First-principles data

## CdAs2(100)/In4Sn3O12(001) heterointerface
r2SCAN+rVV10 with HSE06 band edges results
VBO (film − the substrate): 2.74 eV
CBO (film − the substrate): 0.87 eV

## SnSe2(0001)/Ba3As2O8(0001) heterointerface
r2SCAN+rVV10 with HSE06 band edges results
VBO (film − the substrate): -0.03 eV
CBO (film − the substrate): -5.03 eV